First-principles data

Crystal  Symmetry  Functional  Cell length a [angstrom]  Unit-cell parameter b [angstrom]  c-axis length [angstrom]  Volumetric mass density [g/cm³]  Mean NN distance [angstrom]  Interaxial angle β in the conventional cell [°]
monoclinic IrPt₇Si₈  No. 6  r2SCAN  5.567  7.196  5.971  12.37  2.414  90.22